Computed values

clean Ge-terminated Si(001)-(2×1), neutral In atom on Si's site, surface cell area 2.36 nm² by rev-vdW-DF2//r²SCAN+rVV10 (remark: r2SCAN+rVV10 missed its lab check; includes a rearrangement of the surface; may include the trapping of the dopant's carrier) -> segregation energy from the ninth to the fourth atomic layer (under a dimer row), negative if favourable -0.31 eV
clean Si(001)-(2×1) surface, neutral In atom on Si's site, surface cell area 2.36 nm² by rev-vdW-DF2//r²SCAN+rVV10 (remark: r2SCAN+rVV10 missed its lab check; includes a rearrangement of the surface; may include the trapping of the dopant's carrier) -> segregation energy from the ninth to the fourth atomic layer (under a dimer row), negative if favourable -0.69 eV
clean Si(001)-(2×1) surface, neutral Ga atom on Si's site, surface cell area 2.36 nm² by r²SCAN+rVV10 (remark: this method missed its lab check; includes a rearrangement of the surface; may include the trapping of the dopant's carrier) -> segregation energy from the ninth to the fourth atomic layer (under a dimer row), negative if favourable -0.29 eV